Calculated properties

Rb6BrCl5 (C2/m) / r2SCAN+rVV10 / Vzz at the Br nucleus -0.174 ×10²¹ V/m² / quadrupole asymmetry parameter for bromine 0.10 / Br quadrupolar coupling magnitude 1.30 MHz / highest ν_NQR(Br) 0.649 MHz
orthorhombic Ca3 Ga8 Mg3 (Immm, #71) / DFT-r2SCAN / L* (CIELAB colour) 82 / color coordinate a* 0.00 / yellowness (b*) -4 / chroma C* 4
monoclinic Li1 Se3 Ta1 (C2, #5) / DFT-r2SCAN / average Bader volume per Li atom 3.8 Å3 / average Bader volume per Ta atom 13.5 Å3 / average Bader volume per Se atom 33.4 Å3
monoclinic Ba1 O10 Si3 Yb2 (P2_1/m, #11) / DFT-r2SCAN / hydrostatic pressure coefficient of the energy gap 11.2 meV/GPa / calculated ∂Eg/∂(ln V) -1.17 eV / calculated direct-gap volume deformation potential aV -1.25 eV / logarithmic derivative of the magnetic moment with respect to volume -0.02 / bulk modulus −V(∂P/∂V) 104 GPa
WCr4Ir (F-43m) / DFT-r2SCAN / magnetization M 0.00 Bohr magnetons per atom
Ga2SnGeS6 (Fdd2) / r2SCAN+rVV10 / electron m* (∥ a) 0.20 m0 / electron effective mass along [001] 7.5 m0 / me* along b 30 m0
orthorhombic Ce1 Sc1 Si3 (Cmcm, #63) / DFT-r2SCAN / magnetization M 0.00 Bohr magnetons per atom
orthorhombic Fe1 Ir2 W1 (Pmmm, #47) / DFT-r2SCAN / 450 nm reflectance 62 % / 550 nm reflectance 60 % / 633 nm reflectance 59 % / 650 nm reflectance 58 %